Calculated properties

With r2SCAN+rVV10, we obtain for PmRb₃S₆Sm₂ [C2/m] a ΔE_f of -2.15 eV per atom. With r²SCAN, we obtain for PdPtTi₂Zn₄ [P4̄m2] a real part of the dielectric function at 633 nm of -1.2 and an ε″(633 nm) of 19.